formula, symmetry, system, theory, remark, result
Pd₂Al₃, "P-3m1, no. 164", "Pd_Al defect, Wyckoff site with 1 equivalent positions per conventional cell, oriented site-symmetry symbol -3m.", r2SCAN + dilute-defect thermodynamics with r2SCAN vibrations, not checked against measurements, log10 of the equilibrium concentration per lattice site at 400 °C (stoichiometric crystal) -20.3; log10 of the equilibrium concentration per lattice site at 400 °C (0.2 at.% excess Al) -22.0; log10 of the equilibrium concentration per lattice site at 400 °C (0.2 at.% excess Pd) -17.9
Cu₃Al, "Pmmn, no. 59", "Cuᵢ defect, hollow-site interstitial rather than dumbbell, minimum-energy such site found, lattice a < b", r2SCAN + dilute-defect thermodynamics with r2SCAN vibrations, not checked against measurements, log10 of the equilibrium concentration per lattice site at 400 °C (stoichiometric crystal) -20.1; log10 of the equilibrium concentration per lattice site at 400 °C (0.2 at.% excess Al) -20.2; log10 of the equilibrium concentration per lattice site at 400 °C (0.2 at.% excess Cu) -20.0
Al₂Ca, "Fd-3m, no. 227", Ca_Al defect, PBEsol + dilute-defect thermodynamics with r2SCAN vibrations, not checked against measurements, log10 of the equilibrium concentration per lattice site at 400 °C (stoichiometric crystal) -9.8; log10 of the equilibrium concentration per lattice site at 400 °C (0.2 at.% excess Al) -16.3; log10 of the equilibrium concentration per lattice site at 400 °C (0.2 at.% excess Ca) -2.7
Mo₃Si, "Pm-3n, no. 223", "Si_Mo–Mo_i complex, energetically most favorable configuration among those sampled", RPBE + dilute-defect thermodynamics with r2SCAN vibrations, not checked against measurements, log10 of the equilibrium concentration per lattice site at 400 °C (stoichiometric crystal) -39.6; log10 of the equilibrium concentration per lattice site at 400 °C (0.2 at.% excess Mo) -45.8; log10 of the equilibrium concentration per lattice site at 400 °C (0.2 at.% excess Si) -33.3
PtAl₂, "Fm-3m, no. 225", "Ptᵢ defect, most stable open-site configuration found, dumbbells excluded", r2SCAN + dilute-defect thermodynamics with r2SCAN vibrations, not checked against measurements, log10 of the equilibrium concentration per lattice site at 400 °C (stoichiometric crystal) -4.7; log10 of the equilibrium concentration per lattice site at 400 °C (0.2 at.% excess Al) -9.0; log10 of the equilibrium concentration per lattice site at 400 °C (0.2 at.% excess Pt) -2.5
Al3V, I4/mmm, "Al vacancy, site of multiplicity 4 and symmetry -4m2, D022 structure", RPBE + dilute-defect thermodynamics with r2SCAN vibrations, the same calculation in r2SCAN missed its lab check on diffusion in compounds, log10 of the equilibrium concentration per lattice site at 400 °C (stoichiometric crystal) -13.3; log10 of the equilibrium concentration per lattice site at 400 °C (0.2 at.% excess Al) -15.2; log10 of the equilibrium concentration per lattice site at 400 °C (0.2 at.% excess V) -11.9
CuAl₂, "I4/mcm, no. 140", "Al_Cu–Cu_i complex, energetically most favorable configuration among those sampled", r2SCAN + dilute-defect thermodynamics with r2SCAN vibrations, not checked against measurements, log10 of the equilibrium concentration per lattice site at 400 °C (stoichiometric crystal) -9.1; log10 of the equilibrium concentration per lattice site at 400 °C (0.2 at.% excess Al) -8.4; log10 of the equilibrium concentration per lattice site at 400 °C (0.2 at.% excess Cu) -9.8
NiSi, "Pnma, no. 62", V_Ni defect, RPBE + dilute-defect thermodynamics with r2SCAN vibrations, the same calculation in r2SCAN missed its lab check on diffusion in compounds, log10 of the equilibrium concentration per lattice site at 400 °C (stoichiometric crystal) -8.3; log10 of the equilibrium concentration per lattice site at 400 °C (0.2 at.% excess Ni) -12.9; log10 of the equilibrium concentration per lattice site at 400 °C (0.2 at.% excess Si) -3.0